DFT results

With r2SCAN+rVV10, we obtain for As$_4$BiHg$_4$K$_8$Sb$_3$Sr$_4$ [Pm, No. 6] a net magnetization of 0.0 μB/atom. With DFT-PBEsol, we obtain for Ge$_3$Ni [Im$\bar{3}$, No. 204] a net magnetization of 0.0 μB/atom.